First-principles data

Within r2SCAN, gallium substituting for zinc in BeZn<sub>3</sub>S<sub>4</sub> (beryllium zinc sulfide) (space group P-43m) (site fraction 1/12) is found to have a calculated largest gap near E<sub>F</sub> of 2.348 eV and a calculated energy gap between occupied and unoccupied states of 0.161 eV. Within PBEsol, the (100) face of ordered Cd<sub>0.5</sub>Hg<sub>0.5</sub>Te (space group Pnma) (film thickness 11.6 Å) is found to have an ionization potential of 5.2 eV. Within LDA, the (100) face of AlB<sub>2</sub>N<sub>2</sub>P (space group I-4m2) (film thickness 7.4 Å) (remark: doubtful: it includes the strain energy of another functional's geometry) is found to have an E<sub>surf</sub> of 1.8 J m-2. the Sr-Ga compound SrGa<sub>6</sub> (space group P4/nbm) was studied in PBEsol, where its density of states within about 0.4 eV of the Fermi energy equals 0.261 states/eV per atom. The (110) face of Ti-Nb-Pd compound Ti<sub>2</sub>NbPd (space group P4/mmm) (film thickness 11.2 Å) was studied in optB86b-vdW (remark: doubtful: it includes the strain energy of another functional's geometry), where its E<sub>surf</sub> equals 2.3 J m-2. Aluminum substituting for indium (site 3 of 8) in ordered InP<sub>0.375</sub>As<sub>0.625</sub> (space group P3m1) (site fraction 1/24) was studied in r2SCAN, where its a equals 4.242 angstrom, its cell length c equals 27.89 angstrom, its average distance from the dopant site to its 4 nearest neighbors equals 2.475 angstrom and its relative change in volume per atom equals -0.946 %. Within PET-OMat-S (machine-learned potential), the (100) surface of Ag2Zn2Sn (space group P4/mbm) (3.9 Å film) is found to have an E<sub>surf</sub> of 0.6 J m-2. K<sub>2</sub>ZrCl<sub>4</sub>Br<sub>2</sub> (space group I4/m) was studied in RS-DDH, where its calculated E<sub>gap</sub> equals 5.9 eV.